compound  space group  method  computed band-gap energy [eV]
Cs2InGaSe4  C2/m  HSE06 hybrid DFT  2.04
scheelite-type potassium periodate  -  DFT (PBE)  2.39
CaCuSF  P4/nmm  HSE06 hybrid DFT  2.81
NaHS  P21/m  HSE06 hybrid DFT  4.49
NbBe2H9  P1  HSE06 hybrid DFT  3.52
MgFe₂O₃  P3̄m1  HSE06 hybrid DFT  2.78
ThPa₈Co₆  R3̄  r2SCAN meta-GGA  0.00
La₂IrSi₂  P4/mbm  DFT (PBE)  0.00